| crystal | space group | case | functional | remark | surface energy [J/m²] |
|---|---|---|---|---|---|
| InGaP2 | P3m1 | (11-20) surface, 4.0 Å film | vdW-DF-cx | doubtful: it includes the strain energy of another functional's geometry | 0.68 |
| SnO2 | Fd-3m | (001) surface, 9.0 Å film | DFT-PBEsol | - | 0.95 |
| In2AlN2As | Imm2 | (100) surface, 7.3 Å film | hybrid DFT (HSE06) | doubtful: it includes the strain energy of another functional's geometry | 0.89 |
| orthorhombic GeSiCSn (100) | Pmm2, No. 25 | 16.2 Å slab | PET-MAD-S 1.6 (machine-learned potential) | - | 0.86 |
| tetragonal VNbB (100) | I4/mmm, No. 139 | 9.9 Å slab | SCAN+rVV10 | doubtful: it includes the strain energy of another functional's geometry | 3.64 |
| YPt4Ge | Pmma | (001) surface, 6.8 Å film | PET-OMAD-S (machine-learned potential) | - | 0.94 |
| YPt5Al2 | I4/mmm | (100) surface, 4.1 Å film | hybrid DFT (HSE06) | doubtful: it includes the strain energy of another functional's geometry | 1.74 |
| B2PAs | I-42d | (110) surface, 11.5 Å film | DFT (r2SCAN) | - | 1.83 |
| NiCu5 | Amm2 | (010) surface, 5.0 Å film | DFT (r2SCAN) | - | 1.96 |
| orthorhombic ZnCd2S2Te (010) | Imm2, No. 44 | 6.3 Å slab | r2SCAN+D4+SOC | doubtful: it includes the strain energy of another functional's geometry | 0.52 |
| rhombohedral Hg3CdMgS5 (11-20) | R3m, No. 160 | 8.3 Å slab | r2SCAN+D3(BJ) | - | 0.47 |
| triclinic TiZnO3 (001) | P-1, No. 2 | 10.0 Å slab | DFT (LDA) | - | 0.72 |
| rhombohedral CuRh3 (11-20) | R-3m, No. 166 | 13.3 Å slab | PET-OMAD-S (machine-learned potential) | - | 2.48 |
| monoclinic GaI2 (100) | C2, No. 5 | 16.5 Å slab | PET-OMat-S (machine-learned potential) | - | 0.02 |
| orthorhombic VAgK2S4 (010) | Fddd, No. 70 | 6.4 Å slab | DFT (r2SCAN) | - | 0.22 |
| SrCoRuGe2 | I-4m2 | (100) surface, 6.2 Å film | PET-OMat-S (machine-learned potential) | - | 1.33 |
| hexagonal InHf4C2As (11-20) | P-6m2, No. 187 | 5.0 Å slab | hybrid DFT (HSE06) | doubtful: it includes the strain energy of another functional's geometry | 2.28 |
| Pb4SnS5 | C2/m | (110) surface, 7.8 Å film | WC | doubtful: it includes the strain energy of another functional's geometry | 0.57 |
| trigonal Ru6Nb2TaTi3 (10-10) | P-3m1, No. 164 | 7.6 Å slab | hybrid DFT (HSE06) | doubtful: it includes the strain energy of another functional's geometry | 2.63 |
| tetragonal Ag3Ti4 (110) | I4/mmm, No. 139 | 10.2 Å slab | r2SCAN+rVV10 | - | 2.13 |
| BaLaFeO4 | I4mm | (100) surface, 5.6 Å film | DFT (r2SCAN) | - | 1.00 |
| orthorhombic Mo4W2Nb (110) | Fmmm, No. 69 | 3.9 Å slab | PET-MAD-S 1.6 (machine-learned potential) | - | 3.18 |
| orthorhombic Mo3Ti2Si3 (100) | Ibam, No. 72 | 9.6 Å slab | r2SCAN+D3(BJ) | - | 3.27 |
| tetragonal RhIr2 (001) | I41/amd, No. 141 | 11.4 Å slab | optB86b-vdW | doubtful: it includes the strain energy of another functional's geometry | 3.09 |